According to HSE06 hybrid DFT, the (11-20) Ti3MoC3N surface (R3m) (film thickness 4.5 Å) has a near-Fermi-level density of states (DOS, window half-width ≈ 0.2 eV) of 0.245 states/eV per atom.
According to SOGGA, the (010) Sr2LuNbO6 surface (P21/c) (film thickness 11.6 Å) (remark: doubtful: it includes the strain energy of another functional's geometry) has a surface energy γ of 1.2 J/m².
At the HSE06 hybrid DFT level, BaCa4TeSe4 (C2/m) shows a volumetric mass density of 4.179 g/cc, an average distance from each atom to its closest neighbor of 3.017 Å, a lattice parameter a of 14.51 Å, a lattice parameter b of 4.357 Å, a c-axis length of 10.70 Å and a conventional unit cell angle β of 119.5 deg.
At the HSE06 hybrid DFT level, the (100) surface of Ir3Co (I4/mmm) (5.6 Å film) shows a work function φ of 5.2 eV.
At the HSE06 hybrid DFT level, the (010) double perovskite La2NiPtO6 surface (film thickness 5.7 Å) shows a calculated band-gap energy of 1.4 eV.
According to PET-OMAD-S+D3(BJ) (machine-learned potential), IrSiTe (P21/c) has an E_f of -0.5 eV atom⁻¹.
At the HSE06 hybrid DFT level, the (001) PdAu2Sn2 surface (C2/c) (film thickness 6.6 Å) (remark: doubtful: it includes the strain energy of another functional's geometry) shows a surface energy γ of 0.7 J/m².
At the MS0 level, Mg2YAu2 (I4/mmm) shows a near-Fermi-level density of states (DOS, window half-width ≈ 0.4 eV) of 0.500 states/eV per atom.
According to DFT (PBEsol), germanium substituting for gallium (site 2 of 2) in In4Ga3Sb7 (I-4m2) (1 of 6 replaced) has a substitutional energy of 0.8 eV.
According to vdW-DF, germanium substituting for indium in wolframite-type indium orthotantalate (1 of 4 replaced) (remark: doubtful: it includes the strain energy of another functional's geometry) has a substitutional energy of 2.0 eV.
According to DFT (PBEsol), Be substituting for Al in MoAl12 (Im-3) (1 in 48) (remark: doubtful) has a near-Fermi-level density of states (DOS, window half-width ≈ 0.4 eV) of 0.346 states/eV per atom.
At the DFT (PBEsol) level, the (110) Ag6ZnSn2 surface (Immm) (film thickness 8.5 Å) shows a surface energy γ of 0.5 J/m².